According to r²SCAN, a W interstitial defect (W_{i}) in baddeleyite-type hafnium(IV) oxide (M_tot = 0 μ_B at q = +2, M_tot = 1 μ_B at q = +1) (remark: the carrier changes its orbital on the way; from an extrapolated curve; such barriers missed their lab check, and real ones can be far lower) has a classical electron-capture energy barrier from the crossing of the configuration-coordinate curves, initial charge +2 of 0.01 eV.